Computed values

- ZnIn₂SnN₄ (space group I4̄): TM cell volume per atom 14.6 Å3/atom
- SrCa₂Ga₄ (space group Immm), ε_biax = +2.4% in the (001) plane: r2SCAN+D4 cell volume per atom 26.7 Å3/atom